First-principles data

crystal; system; functional; remark; result
bcc W(110) / one sheet of graphene / bcc W(110) junction; listed from the bottom up, matched at 8:11:8 surface cells, strained by up to 2%, each crystal's close-packed rows turned from the last one's by 11° then 11°, taking the sheet's zigzag rows; r2SCAN+rVV10; "an idealized interface; a layer is distorted or partly rebuilt"; "interlayer spacing (between the lower W and the graphene) 2.61 Å; shortest W-C distance (between the lower W and the graphene) 2.23 Å"
the C40 NbSi2(0001) / 7 atomic planes of N-terminated rock-salt TiN(111) / C40 NbSi2(0001) junction; listed from the bottom up, matched at 3:7:3 surface cells, strained by up to 3.3%, each crystal's close-packed rows turned from the last one's by 17° then 17°; r²SCAN; an idealized interface; "interlayer distance between TiN and the upper NbSi2 1.67 Å; d_min(N-Si) between the TiN and the top NbSi2 1.83 Å; d_min(N-Nb) between the TiN and the top NbSi2 2.07 Å; d_min(Ti-Si) between the TiN and the top NbSi2 2.96 Å; d_min(Ti-Nb) between the TiN and the top NbSi2 2.81 Å"
fcc Ir(111) / 1 atomic plane of bcc Mo(110) / fcc Ir(111) junction; listed from the bottom up, matched at 15:14:15 surface cells, strained by up to 1.4%, each crystal's close-packed rows turned from the last one's by 11° then 11°, the two leads twinned; r²SCAN; "an idealized interface; a layer is distorted or partly rebuilt"; "interfacial separation between Mo and the overlying Ir 2.18 Å; d_min(Mo–Ir) at the top Mo/Ir interface 2.67 Å"
fcc Rh(111) / 4 atomic planes of Mo2N (fcc metal with ordered N in half of its octahedral holes)(001) / fcc Rh(111) junction; listed from the bottom up, matched at 15:5:15 surface cells, strained by up to 2.5%, each crystal's close-packed rows turned from the last one's by 4° then 4°, the two leads twinned; r²SCAN; an idealized interface; "lower Rh/Mo2N interfacial interlayer spacing 2.29 Å; shortest Rh-N contact at the bottom Mo2N-on-Rh interface 2.18 Å; shortest Rh-Mo contact at the bottom Mo2N-on-Rh interface 2.43 Å"
bcc Mo(110) / 4 atomic planes of bcc Ta(110) / hcp Ru(0001) junction; listed from the bottom up, matched at 5:5:6 surface cells, strained by up to 2.6%, each crystal's close-packed rows turned from the last one's by 0° then 19°; r²SCAN; an idealized interface; "interfacial separation between Ta and the overlying Ru 2.33 Å; d_min(Ta–Ru) at the top Ta/Ru interface 2.51 Å"
fcc Ir(111) / 4 atomic planes of fcc Rh(111) / fcc Ir(111) junction; listed from the bottom up, strained by up to 0.8%, close-packed rows parallel, the two leads aligned; r²SCAN; an idealized interface; "interlayer spacing at the bottom Ir/Rh interface 2.20 Å; closest Ir–Rh contact between the rhodium layer and the iridium below it 2.70 Å"
fcc Cu(001) / fcc Ir(001) interface; listed from the bottom up, coherent, strained by up to 3.8%, close-packed rows parallel; r²SCAN; an idealized interface; "interface distance d_int between the bottom Cu and top Ir slabs 1.89 Å; shortest Cu–Ir distance across the interface between the lower Cu and upper Ir slabs 2.65 Å"
pair of (110)-oriented C11b WSi2 crystals joined through 7 atomic (111) planes of B1-structure TaN with Ta termination; listed from the bottom up, matched at 3:7:3 surface cells, strained by up to 3.4%, each crystal's close-packed rows turned from the last one's by 19° then 19°; r²SCAN; "an idealized interface; a lower structure may exist"; "interlayer distance between TaN and the upper WSi2 2.34 Å; d_min(N-Si) between the TaN and the top WSi2 3.70 Å; d_min(N-W) between the TaN and the top WSi2 3.74 Å; d_min(Ta-Si) between the TaN and the top WSi2 2.47 Å; d_min(Ta-W) between the TaN and the top WSi2 2.69 Å"